First-principles data

According to optB88-vdW//rev-vdW-DF2, the reaction Ir(acac)(CO)2* + O* → Ir(CH3C(O)CC(CH3)O)(CO)2* + OH* on Ir(111) precovered with 5.0 O per nm² (1.61 nm² cell, acac: acetylacetonate) (remark: the same calculation in rev-vdW-DF2 missed its lab check on clean surfaces' barriers; the clean surface's cell may differ in width) has a change in apparent activation energy relative to the clean surface, both measured from the gas phase of 1.04 eV.
At the r2SCAN level, an O atom (bonded to 2 In, 1 Ga and 1 Zn; 2.72 Å from the defect) at an O vacancy holding one H (charge -1; as H on metal; the missing O was bonded to 3 In and 1 Ga; nearest metals Ga at 2.3 Å, In at 2.3 Å, In at 2.4 Å, In at 2.5 Å and Zn at 3.1 Å) in amorphous InGaZnO_x (In/Ga/Zn molar ratio 1/2/1) (remark: such values missed their lab check; a learned potential made the glass; it may ionize in a larger cell; metals trap two of the electrons, and in HSE06 such forms are almost never as stable as charge +1; includes a lasting rearrangement of the glass) shows a ¹⁷O quadrupole coupling constant (C_Q) of 1.76 MHz and a quadrupolar asymmetry parameter η_Q of 0.58.
According to optB86b-vdW, a 5-layer stack of WS2 in AbA BcB AbA BaB AcA stacking (sites lettered from the bottom, anions in capitals) (remark: not checked against measurements) has a lattice parameter fixed to that of the isolated monolayer of 3.168 angstrom, an interlayer binding energy per van der Waals gap of 25.18 meV/Å^2, a Δφ (electrostatic potential in vacuum, above minus below) of -57.3 mV and a P_2D (out of plane, positive upward) of -0.507 pC/m.
At the r2SCAN-D4//PBE0-D3(BJ) level, the gas-phase reaction P(NHtBu)3 → P(NH2)(NHtBu)2 + Me2C=CH2 (remark: not checked against measurements) shows a molar enthalpy of reaction, Δ_rH_m, at 298 K of 62.9 kJ/mol.
According to DD-r2SCAN, substitutional Ag on the Zr site (Ag_Zr) in monoclinic ZrO2 [P21/c] (lowest-energy structure taken separately for each charge) (remark: not checked against measurements) has a V_rel (q = -1, E_F = VBM) of 1.8 Å3, a V_rel (q = -1, E_F = CBM) of 1.5 Å3, a ∂E^f/∂ε_biax, (001) plane, tensile ε > 0, q = -1, E_F = VBM of -130 meV/% and a dE^f/dε under [100] uniaxial tension, charge state -1, E_F = E_V of -11 meV/%.
According to PBEsol on HSE06 geometries, a substitutional Sc atom (Sc_Si) in Si (charge 0, spin 1/2, about Cs symmetry, nucleus: Si with 3 Si at 2.32 Å and 1 Sc at 2.67 Å, with the most spin) (remark: sensitive to the k-mesh) has a spin density integrated over the atom's Voronoi cell of 0.197 electrons.
At the r2SCAN-D4//PBE0-D3(BJ) level, the gas-phase reaction VO(OiPr)3 + NH3 → VO(NH2)(OiPr)2 + iPrOH (remark: not checked against measurements; the barrier from the reactants' complex may be much higher) shows a single-step enthalpy of the transition state relative to separated reactants at 298 K of 71.6 kJ/mol.
According to r2SCAN, a Ge–vacancy defect pair (Ge_Al–V_N) in AlN (lowest-energy structure taken separately for each charge) (remark: not checked against measurements) has a minimum principal component of the elastic dipole tensor for q = 0 (positive = expansive) of -4.6 eV, a middle principal value of the elastic dipole tensor P_ij at q = 0 (positive = expands the crystal) of -4.6 eV and a largest principal value of the elastic dipole tensor in charge state 0 (positive for lattice expansion) of 14.0 eV.